Computed values

rhombohedral yttrium niobium oxide (Y6NbO12) (space group R-3) was studied in r2SCAN, where its elongation of the equilibrium shape equals 1.01, its flatness of the equilibrium shape equals 1, its share of the equilibrium shape on its main form of face equals 74 %, its mean surface energy of the equilibrium shape equals 0.88 J/m², its formation energy of a 5 nm particle equals -3.508 eV per atom and its sphericity of the equilibrium shape equals 0.85. Within r²SCAN+rVV10, Th3Pt4Zn4 (space group Immm) is found to have an elongation of the equilibrium shape of 1.01, a flatness of the equilibrium shape of 1.072, a share of the equilibrium shape on its main form of face of 32 %, a mean surface energy of the equilibrium shape of 1.57 J/m², a formation energy of a 5 nm particle of -0.706 eV per atom and a sphericity of the equilibrium shape of 0.96. Within r2SCAN, BaNb5O8 (space group P4/m) is found to have an elongation of the equilibrium shape of 1.41, a flatness of the equilibrium shape of 1, a share of the equilibrium shape on its main form of face of 50 %, a mean surface energy of the equilibrium shape of 1.27 J/m², a formation energy of a 5 nm particle of -2.582 eV per atom and a sphericity of the equilibrium shape of 0.90. In2BiTe (space group P4/mmm) was studied in r²SCAN+rVV10, where its elongation of the equilibrium shape equals 1.02, its flatness of the equilibrium shape equals 1, its mean surface energy of the equilibrium shape equals 0.43 J/m², its formation energy of a 5 nm particle equals -0.097 eV per atom and its share of the equilibrium shape on {001} equals 25.5 %.